crystal & space group & system & method & result \\
\hline
Sc4Ag2HgAl & R-3m & on the lattice of Sc4Ag2ZnAl & r²SCAN & mean NN distance 2.878 angstrom; average distance from the Hg site to its 8 nearest neighbors 2.940 angstrom \\
ScBi$_{2}$FeO$_{6}$ & #148 & in the unit cell of TiBi$_{2}$FeO$_{6}$ & r²SCAN & mean NN distance 2.085 angstrom; average distance from the Sc site to its 6 nearest neighbors 2.105 angstrom \\
ZnNi5 & P-62m & on the lattice of MgNi5 & GGA-PBEsol & mean NN distance 2.492 angstrom; average distance from the Zn site to its 12 nearest neighbors 2.537 angstrom \\
chalcopyrite ZnSnP$_{2}$ & - & (110) plane strained biaxially by +3%, remaining dimensions unchanged & HSE06 & mean NN distance 2.465 angstrom; distance from phosphorus to the closest atom in its first coordination shell 2.439 angstrom; longest center-to-vertex distance in the P coordination polyhedron 2.563 angstrom \\